Calculated properties

* AlClI2 surface species on an Al3Ti(110) slab with aluminum termination: detailed balance with unit sticking on r2SCAN+rVV10//rev-vdW-DF2 (remark: the same calculation in rev-vdW-DF2 missed its lab check on binding energies; some starts fell apart, so it may be short-lived) log10(kd/s⁻¹) for desorption at 200 °C -7.2, log10(kd/s⁻¹) for desorption at 300 °C -2.9, log10(kd/s⁻¹) for desorption at 400 °C 0.0
* cyclo[CH2CH2CH2CHCH] adsorbed on Si-terminated hexagonal MoSi2(10-11): detailed balance with unit sticking on optB88-vdW//rev-vdW-DF2 (remark: the same calculation in rev-vdW-DF2 missed its lab check on binding energies) log10(kd/s⁻¹) for desorption at 200 °C 3.4, log10(kd/s⁻¹) for desorption at 300 °C 5.9, log10(kd/s⁻¹) for desorption at 400 °C 7.7
* HN(CH3)2 on W(110): detailed balance with unit sticking on optB88-vdW//rev-vdW-DF2 (remark: the same calculation in rev-vdW-DF2 missed its lab check on binding energies) log10(kd/s⁻¹) for desorption at 200 °C 2.7, log10(kd/s⁻¹) for desorption at 300 °C 5.1, log10(kd/s⁻¹) for desorption at 400 °C 6.8
* adsorbed HN(CH3)2 on the Si-terminated (011) surface of MnP-type RhSi (axis convention b < a < c): detailed balance with unit sticking on rev-vdW-DF2 (remark: this method missed its lab check on binding energies) log10(kd/s⁻¹) for desorption at 200 °C 1.0, log10(kd/s⁻¹) for desorption at 300 °C 3.7, log10(kd/s⁻¹) for desorption at 400 °C 5.6
* Al(CH3)Cl2 adsorbed on Al/Ni-terminated NiAl(110): detailed balance with unit sticking on optB88-vdW//rev-vdW-DF2 (remark: the same calculation in rev-vdW-DF2 missed its lab check on binding energies) log10(kd/s⁻¹) for desorption at 200 °C 1.0, log10(kd/s⁻¹) for desorption at 300 °C 3.7, log10(kd/s⁻¹) for desorption at 400 °C 5.6
* MoOBr4 adsorbed on Mo/N-terminated β-Mo2N(001): detailed balance with unit sticking on rev-vdW-DF2 (remark: this method missed its lab check on binding energies) log10(kd/s⁻¹) for desorption at 200 °C -49.8, log10(kd/s⁻¹) for desorption at 300 °C -37.9, log10(kd/s⁻¹) for desorption at 400 °C -29.7
* SiH2Cl2 adsorbed on Si-terminated C49-TiSi2(021) (axes a < c < b): detailed balance with unit sticking on rev-vdW-DF2 (remark: this method missed its lab check on binding energies; some starts fell apart, so it may be short-lived) log10(kd/s⁻¹) for desorption at 200 °C 12.7, log10(kd/s⁻¹) for desorption at 300 °C 13.1, log10(kd/s⁻¹) for desorption at 400 °C 13.4
* SiH2I2 on the Ru/Si-terminated CsCl-type RuSi(110) surface: detailed balance with unit sticking on rev-vdW-DF2 (remark: this method missed its lab check on binding energies) log10(kd/s⁻¹) for desorption at 200 °C -2.8, log10(kd/s⁻¹) for desorption at 300 °C 0.6, log10(kd/s⁻¹) for desorption at 400 °C 3.0